We ran r2SCAN on Ga2 Ge3 Sc3 (I4cm) and found that its net spin moment is 0.00 μ_B/atom.
When Si2TeS (Pmc21) is calculated with r2SCAN+D4, the net spin moment is 0.00 μ_B/atom.
We ran r2SCAN on Bi2 Pt1 Zr6 (P-62m) and found that its net spin moment is 0.00 μ_B/atom.
We ran r2SCAN on chalcopyrite AgInS2 (I-42d) and found that its net spin moment is 0.00 μ_B/atom.
When B2 Co1 Cu2 O6 (P21/c) is calculated with r2SCAN+U, the net spin moment is 0.00 μ_B/atom.
We ran r2SCANh on Ag16 As1 B8 Ga7 S32 (I-4) and found that its net spin moment is 0.00 μ_B/atom.
When HfZrO (Pmn21) is calculated with r2SCAN, the net spin moment is 0.00 μ_B/atom.
When Ir1 Ru63 (Fmm2) is calculated with r2SCAN, the net spin moment is 0.00 μ_B/atom.
When Sb1 Se4 Te1 (P2/m) is calculated with r2SCAN+rVV10, the net spin moment is 0.00 μ_B/atom.
When Cu2 Te4 Tl2 Zr1 (C222) is calculated with r2SCAN+rVV10, the net spin moment is 0.00 μ_B/atom.
We ran r2SCANh on As32 Be16 Ge8 Sn7 V1 (P-4) (remark: the magnetic order is undecided) and found that its net spin moment is 0.02 μ_B/atom.
We ran PBEsol on Bi1 La1 Ni1 O1 (P4/nmm) and found that its net spin moment is 0.00 μ_B/atom.
We ran r2SCAN on Ga2 Mn1 Ti1 (I4/mmm) and found that its net spin moment is 0.00 μ_B/atom.
We ran r2SCAN on Al1 Fe2 Pt3 (Cmmm) and found that its net spin moment is 0.00 μ_B/atom.
When Cr1 Li2 Na1 O4 (I-42m) is calculated with r2SCAN+U (remark: the magnetic order is undecided), the net spin moment is 0.00 μ_B/atom.
We ran r2SCAN+U+rVV10 on Mo2 O3 (R-3c) and found that its net spin moment is 0.00 μ_B/atom.